Simulation summary

According to DFT-r2SCAN, an In atom (bonded to 6 O at 2.13 to 2.32 Å) in amorphous oxide of In and Zn in the atomic ratio 1:3 (sample 3, generated by quenching, no defect introduced) (remark: such values missed their lab check, which had only other elements; a learned potential made the glass) has a C_Q (e²qQ/h) of ¹¹⁵In of -165 MHz and an EFG asymmetry parameter η of 0.77.
At the DFT-r2SCAN level, the Σ7 (41-50) twin boundary in WC-type TaN (remark: a lower structure may exist) shows a minimum N-N distance of 2.60 angstrom, a smallest distance between an nitrogen atom and any tantalum atom of 2.01 angstrom and a minimum Ta-Ta distance of 2.76 angstrom.
According to r2SCAN+rVV10, rutile TiO2 ((111) film at 0% biaxial strain, space group P42/mnm) (remark: not checked against measurements) has an avg. bond distance for Ti of 1.954 angstrom, a d_min of Ti bonds of 1.945 angstrom, an effective co-ordination number of titanium of 6, a largest titanium shift from the ideal position of 0.00 angstrom and a largest oxygen shift from the ideal position of 0.00 angstrom.
At the HSE06 ΔSCF on r2SCAN geometries level, F on O's site next to Si on Hf's site in monoclinic HfO2 in P21/c (charge -1, on the O site with 4 Hf at 2.14 to 2.25 Å, atom: Hf with 6 O at 2.00 to 2.20 Å and 1 F at 2.17 Å, 2.2 Å from the defect) (remark: such values missed their lab check, which had only other elements; the frozen core may make Hf's shifts 10 to 20% too large) shows a Hf 4f core-level binding energy shift from the defect-free crystal of -0.17 eV.
At the r2SCAN+rVV10 level, a surface Si atom (bonded to 2 O and C, and to O of the adsorbate; 1.8 Å below the adsorbate-free surface's top heavy atom) beside reacted atomic O (turned into CH3O (with CH3 from the slab, on Si)) on CH3-functionalized a-SiO2 with 4.1 Si-CH3 sites per nm² (adsorbate coverage of 0.69 per nm²) (remark: one small patch, and a learned potential made the glass; other products may be lower) shows a shortest Si–O bond of 1.63 angstrom, a longest Si–O bond length of 1.64 angstrom, a d(Si–C) of 1.84 angstrom and a bond length between surface Si and adsorbate O of 1.62 angstrom.
According to DFT (LDA), the rutile polymorph of TiO2 ((101) film strained 50% of the way to the lattice of MoO2, space group P1, the ideal rutile cell's axes, single domain at 0 K and fixed strain) (remark: the same calculation in r2SCAN+rVV10 missed its lab check; its symmetry isn't settled; r2SCAN+rVV10 missed a lab check of how strain shifts anatase's soft mode; undoped rutile TiO2 comes out much too soft) has a change in out-of-plane polarization from 0 to 1 MV/cm, for the softer sign of the field of 28.50 μC cm⁻² and an out-of-plane W_st at 1 MV/cm (softer field polarity) of 10.93 J/cm³.
At the r2SCAN+rVV10 level, the reaction Si-Si + HF → Si-F + H-Si of one molecule with one Si-Si bond in SiOₓ glass (x = 1.75, simulated as Si40O70) (at one 2.29 Å bond picked for a low transition state, with the attacked Si bonded to 3 O and 1 Si, and the leaving Si to 3 O and 1 Si at angles of 100°, 109° and 120° to the bond, in the product) (remark: the glass is a bond-switching model) shows a separation between the attacked Si and the departing Si of 3.59 angstrom, an internuclear distance r between the attacked silicon and the fluorine of the attacking molecule of 1.59 angstrom, an interatomic distance between the reacting molecule's F and the migrating H of 4.06 angstrom and a leaving Si–transferred H separation of 1.44 angstrom.
At the B3LYP-D4/C-PCM level, the third transition state in the aqueous cleavage of the Si-N bond of SiF3-NHSiH3 (a cluster model of silicon nitride) by NH2OH (by its O) (3 further explicit waters, etchant at 1 mol/L, associative path; at this point: Si-O forms) shows an internuclear distance of the scissile Si–N bond to the leaving group of 1.748 angstrom, a magnitude of the imaginary wavenumber of 92 cm⁻¹, an interatomic distance r(Si-O) for the developing bond of 2.437 angstrom and an angle between the forming bond and the leaving-group bond of 83 deg.